Computed values

formula  space group  functional  r2SCAN gap without the coupling [eV]
monoclinic CdSbO2I  P21/m  r2SCAN  1.83